Task: estimate the r²SCAN-L result for Pd substituting for Al in NiAs-type AlP [P63/mmc] (1 in 24).
Answer: density of states N(E) averaged over approximately E_F ± 0.4 eV 0.161 states/eV per atom

Q: What does HSE06+D3(BJ) give for a neutral missing Zr atom (site 2 of 2) in Hf3Zr2Se6Te4 [P3m1] (45-atom cell)?
A: The density of states N(E) averaged over approximately E_F ± 0.4 eV is 0.099 states/eV per atom.

Q: What does B1WC give for CdAl4Sb3AsSe [Pm]?
A: The strong-absorption edge at α = 10 × 10⁴ cm⁻¹ is 2.805 eV, the spectral reflectance at 589 nm is 31.06 %, the 589 nm refractive index is 3.514, the extinction coefficient k at 589 nm is 0.109, the 193 nm refractive index is 1.301 and the extinction coefficient k at 193 nm is 2.633.

Task: estimate the r2SCAN result for Cu substituting for Au in BaAu2Sn [P63/mmc] (6.25% Cu).
Answer: density of states N(E) averaged over approximately E_F ± 0.4 eV 0.439 states/eV per atom

Q: What does PBEsol give for the (010) face of intermetallic Ir5RhAl6 [Cmmm] (19.0 Å film)?
A: The work function Φ is 5.09 eV.

Task: estimate the rigid-ion Morse (force field) result for Zn2ZrTi2SnO10 [Cm].
Answer: aggregate shear-wave velocity V_S 3.845 km s⁻¹ and elastic Debye temperature θ_D 551.6 K

Q: What does MACE-MPA-0 (machine-learned potential) give for intermetallic HfFe2Al [Immm]?
A: The K_0 is 162 GPa.

Task: estimate the GAM result for the (100) face of Na2Tl3Br5 (sodium thallium bromide) [C2/m] (12.7 Å film).
Answer: calculated direct band gap 2.872 eV

Q: What does HISS+SOC give for the (100) face of TaGeSb [P4/nmm] (7.4 Å film)?
A: The work function Φ is 4.55 eV.

Q: What does r²SCAN0 give for RbKZnGe [Amm2]?
A: The volume per atom is 32.9 Å^3/atom.

Q: What does PBEsol give for HfCuGe2 [P4/nmm]?
A: The volume per atom is 15.8 Å^3/atom.

Q: What does v2-sregTM give for Pt5P2 (platinum phosphide) [C2/c]?
A: The density of states N(E) averaged over approximately E_F ± 0.4 eV is 0.424 states/eV per atom.

Task: estimate the optB86b-vdW result for the (100) face of Mg2CdS2Se [Cmc2_1] (12.3 Å film).
Answer: VBM depth below vacuum 6.25 eV

Task: estimate the PET-MAD-S 1.6 (machine-learned potential) result for Sc3HfSn2C2 [P3m1].
Answer: lowest zone-centre optic mode frequency (negative when imaginary) 52.29 1/cm

Task: estimate the HSE03+SOC result for the (001) face of ReSeTe [F-43m] (5.1 Å film).
Answer: calculated energy band gap 0.00 eV

Q: What does HSEsol give for the (10-10) surface of BaIrO3 [P63mc] (14.8 Å film) (remark: doubtful: it includes the strain energy of another functional's geometry)?
A: The E_surf is 0.41 J/m^2.

Q: What does mTASK give for a sheet of Hf2SnS5Se [Cm] (2 layers)?
A: The VBM depth below vacuum is 6.67 eV.

Task: estimate the AM05 result for a (11-20) film of Ca2Mg2Cu (about 8 Å thick (on the ordered crystal's own axes), with Ba for the outermost Ca) (remark: doubtful).
Answer: density of states N(E) averaged over approximately E_F ± 0.2 eV 0.771 states/eV per atom

Q: What does HSE06 give for Mn4BrClI10 [Imm2]?
A: The calculated energy band gap is 0.00 eV.

Q: What does HSE06 give for a sheet of PbSnSe2 (lead tin selenide) [R3m] (4 layers) (remark: doubtful)?
A: The work function Φ is 5.59 eV.

Q: What does LDA give for VSn2S4Se2 [C2/m]?
A: The density of states N(E) averaged over approximately E_F ± 0.2 eV is 0.531 states/eV per atom, the spin polarisation near the Fermi level is 73.81 % and the maximum site-projected spin moment is 0.998 μB.

Task: estimate the PBEsol result for the (100) surface of MgHg2S3 [Cmc21] (6.1 Å film).
Answer: E_vac − E_CBM 4.07 eV

Q: What does LDA give for a Sr substitutional on Rb in RbK2IrH6 (rubidium potassium iridium hydride) [Fm-3m] (1 in 4) (remark: doubtful)?
A: The total spin moment per cell is 0.407 μB and the maximum site-projected spin moment is 0.133 μB.

Q: What does MACE-MPA-0 (machine-learned potential) give for a Pd substitutional on Na in NaAlPb2O6 (sodium aluminum lead oxide) [R3] (1 in 4)?
A: The substitutional energy is 2.63 eV.